First-principles data

At the r2SCAN+rVV10 level, Bi<sub>3</sub>As (Pmm2, orthorhombic) shows an interband contribution to ε<sub>2</sub> at 3 eV of 12 and an interband contribution to ε<sub>2</sub> at 5 eV of 4.0.
According to r2SCAN, Ca<sub>2</sub>Cu<sub>3</sub>Si (P6<sub>3</sub>/mmc, hexagonal) has a bare Drude plasma energy of 3.61 eV, a lowest plasmon frequency of 12.67 eV, a plasmonic quality factor −ε<sub>1</sub>/ε<sub>2</sub> at 633 nm of 0.14, a solar absorptance of an opaque sample of 43 %, a daylight transmission at 10 nm thickness of 27 % and a width of the hyperbolic frequency range of 0.00 eV.
At the r2SCAN+rVV10 shifted to the HSE06 gap level, Na3Tl3PbCl8 (R-3m) shows an ordinary refractive index at 589 nm of 1.93 and a n<sub>c</sub>(589 nm) of 1.96.
At the r2SCAN+rVV10 shifted to the HSE06 gap level, Li<sub>3</sub>BiI<sub>6</sub> (C2, monoclinic) shows a direct absorption onset at α = 1 μm⁻¹ of 3.44 eV, a computed absorption onset relative to the band gap of 0.15 eV, a direct absorption onset at α = 10 μm⁻¹ of 3.58 eV, a direct absorption coefficient at 589 nm of 0.00 per μm and an ideal solar cell efficiency for a 0.5 μm thick absorber with direct absorption only of 1.4 %.
At the r2SCAN level, MnNiRhSn (I-4m2, tetragonal) shows a mean atomic volume of 14.6 Å3/atom.
At the r2SCAN level, Sc<sub>6</sub>Co<sub>5</sub>Ga (Immm, orthorhombic) shows a ρλ along the worst axis of 36.5 ×10⁻¹⁶ Ω m² and a current spin polarization of 78 %.
At the r2SCAN level, La<sub>2</sub>ScZn<sub>3</sub>Ga<sub>4</sub> (P-4m2, tetragonal) shows an average net Bader charge per La atom of 1.45 e, an average net Bader charge per Sc atom of 1.42 e, an average net Bader charge per Zn atom of -0.39 e and an average net Bader charge per Ga atom of -0.79 e.
According to r2SCAN+rVV10, Rb<sub>2</sub>LiVTe<sub>4</sub> (Fddd, orthorhombic) has an electric field gradient V<sub>zz</sub> at Te of 6.75 ×10²¹ V/m² and a Te-site field-gradient asymmetry parameter of 0.30.